Ti₂N₂O (Cmc2₁) was studied in PBEsol (remark: doubtful), where its directionally averaged hole effective mass (harmonic mean) equals 1.808 m₀.